Simulation summary

Calculations on the reaction Si2H5* → SiH* + SiH4(g) (elimination from an adsorbed fragment; the group's SiH3 leaves with one of its own H atoms) at two bonded surface atoms (Si-Si2H5 and Si-H) on otherwise H-covered Si(110) (1.25 nm² cell) with HSE06-D3(BJ)//r2SCAN+rVV10 (remark: not checked against measurements) yield a ΔE to the non-interacting products (reaction energy) of 2.21 eV.

Calculations on the gas-phase dissociative electron attachment e⁻ + Sn(hmds)2 → Sn(hmds) + hmds⁻ (hmds: bis(trimethylsilyl)amido) with B2GP-PLYP-D3(BJ)//ωB97X-D3(BJ) (remark: not checked against measurements) yield a 0 K thermochemical threshold energy of 0.90 eV.

With r2SCAN ΔSCF, we obtain for a nearest-neighbor F_O–Si_Hf pair in monoclinic HfO2 (charge +1, on the O site with 3 Hf at 2.04 to 2.14 Å, atom: Hf with 6 O at 2.03 to 2.22 Å and 1 F at 2.12 Å, 2.1 Å from the defect) (remark: such values missed their lab check, which had only other elements; the frozen core may make Hf's shifts 10 to 20% too large) a Hf 4f binding energy shift with respect to the pristine bulk of 0.41 eV, an initial-state contribution to the Hf 4f core-level shift relative to the perfect crystal of 0.37 eV and a core-hole screening component of the hafnium 4f XPS chemical shift vs. the defect-free crystal of 0.04 eV.

Calculations on NH2* → NH* + H* on Ni(111) with harmonic transition-state theory on r2SCAN+rVV10//rev-vdW-DF2 (remark: the same calculation in rev-vdW-DF2 missed its lab check on barriers) yield a log10(kf/s⁻¹) at 200 °C of 6.5, a log10(kf/s⁻¹) at 300 °C of 7.7, a log10(kf/s⁻¹) at 400 °C of 8.5 and a base-10 logarithm of the per-site reverse rate constant in s⁻¹ at 300 °C and unit coverages of 4.3.

Calculations on the reaction O-H* + Hf(MeCp)2Me(OMe) → O-Hf(MeCp)2(OMe)* + CH4 (Hf(MeCp)2Me(OMe) = methoxo(methyl)bis(methylcyclopentadienyl)hafnium) at a full inhibitor layer of acetic acid (bound by AcOH + OH* → C2H3O2* + H2O; 3.4 per nm²), less one molecule per cell, on amorphous SiO2 with 4.1 OH per 100 Å² of surface (supercell area of 1.45 nm²) with rev-vdW-DF2//r2SCAN+rVV10 (remark: not checked against measurements; one patch of a glass that a learned potential made; the slab has a lower form) yield a ΔE‡ relative to the separated reactants of 0.07 eV, a reaction barrier from the adsorbed state of 1.04 eV, a ΔETS, inhibited minus uninhibited surface, each at its best site of 0.79 eV, a ΔEr for forming the adsorbed products from the non-interacting reactants of -2.15 eV and a reaction energy from the separated reactants to the separated products of -2.00 eV.

With ωB97M-V with measured sublimation enthalpies, we obtain for the reaction Mo(PhMe)2(g) + 14 H2O(g) → Mo(s) + 14 CO(g) + 22 H2(g) (remark: this method missed its lab check) a reaction enthalpy ΔH at T = 298 K of 16.59 eV.

With r2SCAN+rVV10, we obtain for a structurally rearranged OH-functionalized amorphous InGaZnO4 surface following OH-to-Cl ligand exchange at 6.9 nm⁻² (cell area 1.16 nm²) (remark: a rebuilt layer, which a real surface needn't reach; from a provisional projection; one patch of a glass that a learned potential made) a mean Cl-In ICOHP (added Cl bonded to 1 Ga and 1 In) of -3.28 eV, a mean Cl-In bond order ICOBI (added Cl bonded to 1 Ga and 1 In) of 0.44, a mean Cl-Ga ICOHP (added Cl bonded to 1 Ga and 1 In) of -4.97 eV and a mean Cl-Ga bond order ICOBI (added Cl bonded to 1 Ga and 1 In) of 0.61.

Calculations on a Cl atom (bonded to Si, and to Ti of the surface; Cl-Si 2.12 Å, Cl-surface Ti 2.77 Å) of intact adsorbed Si(nPr)Cl3 on pristine TiN(100) (surface coverage 0.86 nm⁻²) with RPBE ΔSCF on r2SCAN+rVV10 geometries (remark: not checked against measurements; at best metastable, as a reacted form is lower; a bond of the surface opens) yield a core-level Cl 2p3/2 binding-energy shift (relative to Cl bonded to Si in gaseous Si(nPr)Cl3, after adding the adsorbate-free surface's work function) of -3.02 eV.

Calculations on gaseous Nb(SiH3)F4 (name: tetrafluoro(silyl)niobium) with PBE0-D3(BJ)//ωB97X-D3(BJ) (remark: not checked against measurements) yield an IE_v of 10.22 eV, an AIE (cation rearranges) of 7.96 eV, an EA (vertical) of 1.25 eV, an EA (adiabatic) of 2.06 eV and a vertical detachment energy (VDE) of the anion of 2.71 eV.

Calculations on SiCl2 on Si-terminated CoSi2(111) with rev-vdW-DF2 (remark: this method missed its lab check) yield an adsorption energy (negative values indicate binding) of -2.25 eV and a formation energy E_f with respect to gaseous HCl, SiH4 and H2 of -2.45 eV.

Calculations on the initial uptake of tetrakis(dimethylamido)molybdenum after the inhibitor aniline (100 Pa; a full layer wherever it stays) on Mo(110) (clean) vs. a-SiO2 (4.1 OH nm⁻²) (precursor partial pressure 10 Pa) with transition-state theory on rev-vdW-DF2//r2SCAN+rVV10 (no better than guessing on published processes) (remark: this method missed its lab check on sticking probabilities; first steps on ideal surfaces, not a film's selectivity; one patch of a glass that a learned potential made; the slab has a lower form; this approach missed its lab check on selectivity; uptake on SiO2 may be too high) yield a log10 of the Mo(110)/SiO2 uptake rate ratio at 150 °C of -22.5, a log10 of the Mo(110)/SiO2 uptake rate ratio at 250 °C of -20.0 and a log10 of the Mo(110)/SiO2 uptake rate ratio at 350 °C of -18.2.

Calculations on the gas-phase reaction Nb(iBu)F4 → NbF4 + iBu with CCSD(T)//PBE0-D3(BJ) (remark: not checked against measurements) yield an enthalpy of bond dissociation at 298 K of 229.8 kJ/mol.

With r²SCAN, we obtain for a Zn atom (bonded to 4 O; to 5 O without the defect; 2.51 Å from the defect) at an O vacancy (charge 0; the missing O was bonded to 2 In, 1 Ga and 1 Zn; nearest metals Ga at 1.8 Å, In at 2.1 Å, In at 2.1 Å, Zn at 2.5 Å and Ga at 3.5 Å) in amorphous In-Ga-Zn oxide (In:Ga:Zn = 5:1:3) (remark: such values missed their lab check; a learned potential made the glass) a zinc-67 quadrupolar coupling C_Q of 39.6 MHz and a ηQ of 0.26.

With rev-vdW-DF2, we obtain for CH3 adsorbed on Ru(10-15) a ΔZPE of adsorption of 0.11 eV, a net charge of the adsorbed species by Bader analysis of -0.28 e, an adsorption-induced work function change at a coverage of one adsorbate per 1.35 nm² of -0.13 eV and a highest harmonic wavenumber of the adsorbate of 3009 1/cm.

Calculations on HF + Si(SiH3)3(OSiH3) → SiF(SiH3)2(OSiH3) + SiH4 (in water) (un-ionized molecules at 1 M in pure water, without explicit solvation) with PBE0-D3(BJ)/SMD//B3LYP-D4 (remark: checked against only a few measurements; the continuum hydrates HF too weakly) yield a free-energy change ΔG from reactants to products at 25 °C of -106.4 kJ/mol.

Calculations on oxygen vacancy in Ru(0001)/a-Al2O3/Ru(0001) stack (in a-Al2O3, 5.5 Å from the outermost atomic plane of the electrode at interface 2, coordinated by 3 Al, 10.5×10¹³ cm⁻²) with LAK (remark: one site in one model; the charge is unsure) yield a charge state q(EF = EF,electrode) of 2 e.

Calculations on LiRhIn2 [Fm-3m] ((111) surface orientation, [10-1] transport direction, no grain boundaries, purely diffuse surface scattering) with r2SCAN + a Boltzmann size-effect model (remark: not checked against measurements; its bulk resistivity comes from a calculation that missed its lab check) yield a resistivity at 295 K for a film thickness of 5 nm of 18.5 μΩ-cm, a resistivity at 295 K for a film thickness of 10 nm of 13.4 μΩ-cm and a resistivity at 295 K for a film thickness of 20 nm of 10.8 μΩ-cm.

Calculations on the reaction O-H* + HfCl4 → O-HfCl3* + HCl at a full inhibitor layer of (dimethylamino)trimethylsilane (bound by SiMe3(NMe2) + H* → SiC3H9* + C2H7N; 2.8 per nm²) on OH-covered Cu2O(100) (5.6 bridging OH per nm²), a model for native Cu oxide (supercell area of 1.43 nm²) with r2SCAN+rVV10 (remark: not checked against measurements; the separated products may be too high) yield a reaction energy from the separated reactants to the separated products of 1.53 eV.

Calculations on the fcc Rh(111) / Rh2Si-terminated MnP-type RhSi(101) junction (listed from the bottom up, matched at 12:3 surface cells, strained by up to 2.4%, close-packed rows parallel) with r²SCAN (remark: an idealized interface) yield a bottom Rh net Bader charge per unit interface area of -4.1 e/nm² and an areal net Bader charge of the upper RhSi of 4.1 e/nm².

With r²SCAN, we obtain for a nearest-neighbor Sr_Zr–H_i pair in monoclinic ZrO2 [P2_1/c] (charge -1, C1 symmetry, local vibrational mode: the 2nd highest of 2, a bend or wag of H across its bond to O) (remark: the structure may be metastable in r2SCAN) a harmonic wavenumber of 1104 1/cm and a harmonic frequency ω with an O atom 0.98 Å away from the defect's H labeled as ¹⁸O instead of ¹⁶O of 1102 1/cm.

Calculations on an interstitial O atom in a stack of amorphous SiO2 between two W(110) electrodes, with 1.8 excess O atoms per nm² (site 8.6 Å from the electrode's outer plane (interface 2, in a-SiO2), 8.8×10¹³ /cm²) with r²SCAN (remark: one site in one model) yield a charge state q(EF = EF,electrode) of -1 e, a Bader electrons gained by the electrode from the defect of -0.38, a Bader charge of the O atom of -1.61 e and a shortest bond length of the O atom, to Si of 1.58 Å.

Calculations on Sb on Sn's site next to a vacancy of Sn in rutile SnO2 [P42/mnm] (charge -3) with r²SCAN (remark: such values missed their lab check, which had only other elements) yield a Sn 3d EB(defective) − EB(pristine) in the initial-state picture for an atom 3.3 Å from the defect centre of -0.99 eV, a mean initial-state Sn 3d binding energy shift of 2 atoms at 4.5 Å from the defect centre, relative to the pristine crystal of -1.13 eV, an initial-state ΔEB(Sn 3d), defective minus perfect crystal, for a single atom 4.6 Å from the defect centre (lower signed value of 2 site types there) of -1.64 eV, an initial-state Sn 3d core-level shift (CLS, binding-energy scale) from pristine bulk for one atom in the shell 4.6 Å from the defect center, higher in value of the shell's 2 site classes of -1.17 eV and a Sn 3d EB(defective) − EB(pristine) in the initial-state picture for an atom 4.9 Å from the defect centre of -0.60 eV.

Calculations on a Bi_Ge center in Ge (defect charge +1, concentration 1e20 cm⁻³, carrier-phonon scattering not included) with r2SCAN + T-matrix and Boltzmann transport (remark: this method missed its lab check on dopants that give free carriers) yield a lattice contribution to the thermal conductivity at 200 K of 50.4 W m-1 K-1, a lattice contribution to the thermal conductivity at 400 K of 28.6 W m-1 K-1 and a lattice contribution to the thermal conductivity at 600 K of 20.1 W m-1 K-1.

With ωB97M-V/SMD//B3LYP-D4, we obtain for the Si(NH2)2F-NHSiH3 + H3PO4 reaction in water (Si–N bond breaking, silicon nitride cluster model) (plus 2 explicit H2O, etchant conc. 1 M, proceeding associatively) (remark: this method missed its lab check; probably overstates the barrier, as another protonated group would leave first; ωB97M-V's Si-N barriers are far below those from measured etch rates) a ΔG‡(25 °C, largest rise from reactants or any earlier minimum) of 18.9 kJ/mol and a base-10 logarithm of the per-bond Eyring rate in s⁻¹ at 25 °C and an etchant concentration of 1 mol L⁻¹ of 9.5.

Calculations on a N_i center in ordered Hf0.5Zr0.5O2 [Pc] (polar orthorhombic phase, Hf and Zr in alternate (001) planes, charge +1, atom: O with 1 N at 1.41 Å, 2 Zr at 2.13 to 2.26 Å and 1 Hf at 2.62 Å, 1.4 Å from the defect) with HSE06 ΔSCF on r2SCAN geometries (remark: such values missed their lab check) yield a ΔEB(O 1s) relative to the same site in the perfect lattice of 2.39 eV and an O 1s core-level binding energy shift relative to the average over O sites in the perfect crystal of 2.15 eV.

With DD-PBE0 on HSE06 geometries, we obtain for a nearest-neighbor Ti_Si–Va_N pair in beta-Si3N4 [P6_3/m] (charge 0, spin 1/2, on the N site with 3 Si at a mean 1.73 Å, about Cs symmetry, nucleus: Si with 3 N at 1.75 Å, 2.77 Å from the atom with the most spin) a ∫(ρ↑ − ρ↓) dV over the atom's Voronoi cell of 0.091 electrons.

With r²SCAN, we obtain for a Ca_i center in CaSi2 [R-3m] (remark: this method missed its lab check on diffusion in compounds) a migration barrier perpendicular to the c axis of 0.92 eV and a basal-plane diffusion activation energy Q, E_f + Em, stoichiometric composition at 300 °C of 4.88 eV.

With B2GP-PLYP-D3(BJ)//ωB97X-D3(BJ), we obtain for the gas-phase dissociative electron attachment e⁻ + GaH2(NEt2) → GaH(NEt2) + H⁻ (remark: not checked against measurements) a 0 K thermochemical threshold energy of 2.90 eV.

Calculations on fcc Cu(100) with one surface Cu vacancy per cell (surface unit cell of area 102 Å²) with r²SCAN (remark: not checked against measurements) yield a k∥-conserving fraction of electron reflection of 0.84 and an electron band-switching probability on reflection of 0.00.

Calculations on the gas-phase dissociative electron attachment e⁻ + LuF3 → LuF2⁻ + F with CCSD(T)//ωB97X-D3(BJ) (remark: not checked against measurements) yield a 0 K thermochemical threshold energy of 4.95 eV.

Calculations on slip by 1/2[1-10] on the (111) plane in SiC [F-43m] (shuffle-set slip, in-plane biaxial strain of −2% (negative = compressive)) with LDA on r2SCAN geometries (remark: not checked against measurements) yield an unstable stacking energy, atoms relaxed laterally as well as along the fault normal of 3330 mJ/m².

With ωB97X-D3(BJ), we obtain for gaseous AlEt2⁻ (singlet, anion of: diethylaluminium) a Hirshfeld atomic charge of Al of -0.16 e and a Hirshfeld charge on each ethyl group of -0.42 e.